Crystal  Symmetry  System  Functional  Remark  Result  experimental value
GaTa4Se8  F-43m, #216  -  SCAN  doubtful  density of states N(E) averaged over approximately E_F ± 0.4 eV 0.387 states/eV per atom  -
Ge2Si3(110) surface  C2/m, #12  7.7 Å film, hydrogen-capped  PBEsol  -  z_max − z_min of the non-H nuclei in the slab 7.432 angstrom; closest contact distance among atoms other than hydrogen 2.339 angstrom  -
Mg2Ti3SnO10  Cm, #8  -  rigid-ion Morse (force field)  -  mean atomic volume 12.0 Å³/atom  -
BaSrTi2O6  P4/mmm  -  PBEsol  -  calculated bandgap energy 1.81 eV  Ba0.5Sr0.5TiO3 (alloy, Pm-3m): optical gap = 3.05 eV (film, spin-coated at 5500 rpm on Si, annealed at 850 C, Tauc plot from reflectance)
Ga2AsSb(11-20) surface  R3m, #160  10.4 Å film  PBEsol  -  surface energy γ 0.55 J/m2  -
PbSnSSe  Pmm2, #25  Pb-site Ga, 25% Ga  PBE  -  unit-cell edge length a 4.174 angstrom; cell parameter along the b axis 5.976 angstrom; c lattice constant 4.346 angstrom; ⟨d⟩ from the doped site to its 6 NNs 2.949 angstrom; relative change in mean atomic volume -4.109 %  -
BiSbSe2Te  C2/m  -  SevenNet-0+D3(BJ) (machine-learned potential)  -  minimum optical phonon frequency ω_min at the Γ point (imaginary modes negative) 30.00 cm^-1  -
Bi2Sb4Se3Te6  C2/m, #12  atomically thin sheet, 2 layers  PBE+D3(BJ)  -  average nearest-neighbour interatomic distance 2.983 angstrom; vertical height h between the lowest and highest atoms 17.08 angstrom; mean interlayer distance 9.894 angstrom  -